DFT results

We ran rev-vdW-DF2 on the band of the bend of SiH bonded to three Si (2 modes per cell) at the reacting site after the step Si2H6(g) → Si2H5* + H* (at neighbouring atoms of two dimers in one row (bare Si and bare Ge)) on clean Si(001)-2×1 (2.4 nm² cell) (remark: not checked against measurements; the product may have lower forms) and found that its IR intensity per cell with the field normal to the surface is 0.1 km/mol. We ran GGA-PBEsol on the band of the bend of CH bonded to two C and Ru (mixed with the Si-O stretch of OH bonded to Ru and Si; the 5th highest in wavenumber of 5 such; 7 modes per cell) at the reacting site after the step O-H* + RuCp2 → O-Ru(C5H5)* + CpH on α-cristobalite SiO₂(101) surface with 4.9 single silanol groups per nm² (slab model with a cell area of 1.6 nm²) (remark: not checked against measurements; the product may have lower forms; rough, from few k-points) and found that its per-cell infrared absorption intensity summed over x and y in the surface plane is 280 km/mol.